DFT results

1. amorphous In-Ga-Zn oxide (In:Ga:Zn = 2:1:1), O atom (neighbours Ga at 1.83 Å (which has 4 O), Zn at 1.90 Å (4 O), In at 2.11 Å (6 O)), defect-free, quenched sample 7, 1 eV broadening, energy scale calibrated to ZnO's measured peak: r2SCAN with a full core hole (remark: such values missed their lab check; a learned potential made the glass) O K-edge absorption onset at a cross section of 0.25 Mb 532.29 eV, centroid energy of the O K-edge absorption spectrum between 528 and 548 eV 538.79 eV, oxygen K-edge absorption peak energy (1st of 3 peaks) 533.6 eV, absorption peak position E_peak at the O K edge (peak 2 of 3) 536.0 eV, O K-edge absorption peak energy (3rd of 3 peaks) 538.5 eV
2. amorphous GaZnO_x (Ga/Zn = 1/5), O atom (of a hydroxyl; neighbours Zn at 2.01 Å (which has 4 O), Zn at 2.03 Å (4 O), Zn at 2.07 Å (4 O); H at 0.968 Å; 0.97 Å from the defect) at interstitial H (charge +1; as a hydroxyl; nearest metals Zn at 2.3 Å, Zn at 2.5 Å, Zn at 2.5 Å, Zn at 2.6 Å and Zn at 2.7 Å), broadened by 1 eV, energy scale aligned to the experimental peak of ZnO: r2SCAN with half a core hole (remark: such values missed their lab check; a learned potential made the glass) O K-edge absorption onset at a cross section of 0.25 Mb 534.23 eV, centroid energy of the O K-edge absorption spectrum between 528 and 548 eV 540.17 eV, photon energy hν of the single maximum in the O K-edge photoabsorption cross-section 538.0 eV
3. amorphous In-Ga-Zn oxide (In:Ga:Zn = 1:4:1), O atom (neighbours Ga at 1.81 Å (which has 4 O), Zn at 1.92 Å (4 O), Zn at 1.97 Å (4 O); 2.63 Å from the defect) at an O vacancy (charge +2; the missing O was bonded to 2 Ga and 2 Zn; nearest metals Ga at 2.0 Å, Zn at 2.4 Å, Ga at 2.8 Å, Zn at 2.9 Å and Zn at 3.3 Å), 1 eV broadening, energy scale calibrated to ZnO's measured peak: LAK with a full core hole on r2SCAN geometries (remark: such values missed their lab check; a learned potential made the glass) O K-edge absorption onset at a cross section of 0.25 Mb 532.05 eV, centroid energy of the O K-edge absorption spectrum between 528 and 548 eV 538.81 eV, oxygen K-edge absorption peak energy (1st of 6 peaks) 533.4 eV, absorption peak position E_peak at the O K edge (peak 2 of 6) 535.9 eV, O K-edge absorption peak energy (3rd of 6 peaks) 537.4 eV, energy of the 4th of 6 peaks in the oxygen K-edge X-ray absorption spectrum 538.8 eV
4. low-density amorphous structure of InGaZnO₄ at 4.75 grams per cubic centimetre, O atom (neighbours Ga at 1.83 Å (which has 4 O), Zn at 2.03 Å (4 O), In at 2.17 Å (5 O)), quenched sample no. 7, free of defects, convolved with a 1 eV broadening function, energies calibrated on the observed peak of ZnO: LAK with a full core hole on r2SCAN geometries (remark: such values missed their lab check; a learned potential made the glass) O K-edge absorption onset at a cross section of 0.25 Mb 531.77 eV, centroid energy of the O K-edge absorption spectrum between 528 and 548 eV 538.47 eV, photon energy hν of the single maximum in the O K-edge photoabsorption cross-section 533.8 eV
5. amorphous InGaO_x (In/Ga = 2/1), O atom (of a hydroxyl; neighbours Ga at 1.89 Å (which has 4 O), In at 2.33 Å (6 O), In at 2.35 Å (6 O); H at 1.003 Å; 1.0 Å from the defect) at interstitial H (charge +1; as a hydroxyl; nearest metals Ga at 2.3 Å, In at 2.4 Å, Ga at 2.6 Å, In at 3.0 Å and In at 3.4 Å), broadened by 1 eV, energy scale aligned to the experimental peak of ZnO: LAK with a full core hole on r2SCAN geometries (remark: such values missed their lab check; a learned potential made the glass) O K-edge absorption onset at a cross section of 0.25 Mb 533.83 eV, centroid energy of the O K-edge absorption spectrum between 528 and 548 eV 539.74 eV, oxygen K-edge absorption peak energy (1st of 4 peaks) 536.0 eV, absorption peak position E_peak at the O K edge (peak 2 of 4) 537.6 eV, O K-edge absorption peak energy (3rd of 4 peaks) 540.6 eV, energy of the 4th of 4 peaks in the oxygen K-edge X-ray absorption spectrum 544.7 eV
6. non-crystalline In–Ga–Zn oxide with [In]:[Ga]:[Zn] = 3:2:1, O atom (neighbours Ga at 1.85 Å (which has 5 O), In at 2.16 Å (6 O), In at 2.23 Å (6 O)), quenched sample no. 3, free of defects, convolved with a 1 eV broadening function, energies calibrated on the observed peak of ZnO: r2SCAN with a full core hole (remark: such values missed their lab check; a learned potential made the glass) O K-edge absorption onset at a cross section of 0.25 Mb 531.52 eV, centroid energy of the O K-edge absorption spectrum between 528 and 548 eV 538.37 eV, oxygen K-edge absorption peak energy (1st of 5 peaks) 532.7 eV, absorption peak position E_peak at the O K edge (peak 2 of 5) 534.6 eV, O K-edge absorption peak energy (3rd of 5 peaks) 536.6 eV, energy of the 4th of 5 peaks in the oxygen K-edge X-ray absorption spectrum 539.6 eV
7. non-crystalline In–Ga–Zn oxide with [In]:[Ga]:[Zn] = 3:1:1, O atom (neighbours Ga at 1.84 Å (which has 4 O), In at 2.17 Å (6 O), In at 2.19 Å (6 O)), quenched sample no. 8, free of defects, convolved with a 1 eV broadening function, energies calibrated on the observed peak of ZnO: r2SCAN with half a core hole (remark: such values missed their lab check; a learned potential made the glass) O K-edge absorption onset at a cross section of 0.25 Mb 532.21 eV, centroid energy of the O K-edge absorption spectrum between 528 and 548 eV 538.28 eV, oxygen K-edge absorption peak energy (1st of 2 peaks) 534.4 eV, absorption peak position E_peak at the O K edge (peak 2 of 2) 537.7 eV
8. amorphous InGaO_x (In/Ga = 1/1), O atom (neighbours Ga at 1.86 Å (which has 5 O), In at 2.09 Å (5 O), In at 2.19 Å (6 O)), quenched sample no. 5, free of defects, convolved with a 1 eV broadening function, energies calibrated on the observed peak of ZnO: r2SCAN with a full core hole (remark: such values missed their lab check; a learned potential made the glass) O K-edge absorption onset at a cross section of 0.25 Mb 531.62 eV, centroid energy of the O K-edge absorption spectrum between 528 and 548 eV 538.58 eV, oxygen K-edge absorption peak energy (1st of 3 peaks) 533.5 eV, absorption peak position E_peak at the O K edge (peak 2 of 3) 536.0 eV, O K-edge absorption peak energy (3rd of 3 peaks) 538.0 eV
9. non-crystalline In–Ga–Zn oxide with [In]:[Ga]:[Zn] = 1:3:6, O atom (neighbours Zn at 1.96 Å (which has 4 O), Zn at 1.97 Å (4 O), Ga at 2.01 Å (5 O), In at 2.13 Å (5 O)), quenched sample no. 5, free of defects, convolved with a 1 eV broadening function, energies calibrated on the observed peak of ZnO: r2SCAN with half a core hole (remark: such values missed their lab check; a learned potential made the glass) O K-edge absorption onset at a cross section of 0.25 Mb 531.99 eV, centroid energy of the O K-edge absorption spectrum between 528 and 548 eV 539.13 eV, oxygen K-edge absorption peak energy (1st of 4 peaks) 534.2 eV, absorption peak position E_peak at the O K edge (peak 2 of 4) 539.8 eV, O K-edge absorption peak energy (3rd of 4 peaks) 542.2 eV, energy of the 4th of 4 peaks in the oxygen K-edge X-ray absorption spectrum 546.3 eV
10. amorphous InZnO_x (In/Zn = 2/1), O atom (neighbours In at 2.10 Å (which has 5 O), In at 2.15 Å (3 O), In at 2.20 Å (6 O); 3.15 Å from the defect) at an O vacancy (charge 0; the missing O was bonded to 3 In; nearest metals In at 1.6 Å, In at 2.0 Å, In at 2.4 Å, Zn at 3.1 Å and In at 3.5 Å), broadened by 1 eV, energy scale aligned to the experimental peak of ZnO: LAK with a full core hole on r2SCAN geometries (remark: such values missed their lab check; a learned potential made the glass) O K-edge absorption onset at a cross section of 0.25 Mb 530.87 eV, centroid energy of the O K-edge absorption spectrum between 528 and 548 eV 537.95 eV, oxygen K-edge absorption peak energy (1st of 4 peaks) 532.5 eV, absorption peak position E_peak at the O K edge (peak 2 of 4) 535.0 eV, O K-edge absorption peak energy (3rd of 4 peaks) 537.2 eV, energy of the 4th of 4 peaks in the oxygen K-edge X-ray absorption spectrum 542.4 eV
11. amorphous InZnO_x (In/Zn = 1/5), O atom (of those within 4 Å) whose 1s level changes most at an O vacancy (charge +2): r2SCAN with a full core hole (remark: such values missed their lab check; a learned potential made the glass; some sites aren't minima in HSE06; some sites include a lasting rearrangement of the glass) site-averaged O K-edge XANES onset energy (25 sites, 0.25 Mb cross-section criterion, 1 eV broadening, energy scale aligned with the measured ZnO peak) 531.74 eV, min E_onset of the O K edge (25 sites, σ_abs = 0.25 Mb, broadening 1 eV, aligned to exp. ZnO peak) 530.27 eV, photon energy at which the O K-edge absorption cross-section rises to 0.25 Mb (highest of 25 sites, 1 eV broadening, calibrated on the experimental ZnO peak) 532.29 eV, standard deviation (1σ) of the O K-edge absorption onset over 25 sites 0.42 eV, O K-edge absorption onset averaged over the 3 sites bonded to 2 In and 2 Zn (0.25 Mb threshold, 1 eV broadening, calibrated to the measured ZnO peak) 531.57 eV, O K-edge absorption onset averaged over the 11 sites bonded to 1 In and 3 Zn (0.25 Mb threshold, 1 eV broadening, calibrated to the measured ZnO peak) 531.60 eV
12. amorphous InGaO_x (In/Ga = 1/2), O atom (neighbours Ga at 1.84 Å (which has 4 O), Ga at 1.87 Å (5 O), Ga at 1.91 Å (4 O)), quenched sample no. 8, free of defects, convolved with a 1 eV broadening function, energies calibrated on the observed peak of ZnO: r2SCAN with half a core hole (remark: such values missed their lab check; a learned potential made the glass) O K-edge absorption onset at a cross section of 0.25 Mb 533.70 eV, centroid energy of the O K-edge absorption spectrum between 528 and 548 eV 539.46 eV, oxygen K-edge absorption peak energy (1st of 2 peaks) 536.8 eV, absorption peak position E_peak at the O K edge (peak 2 of 2) 547.3 eV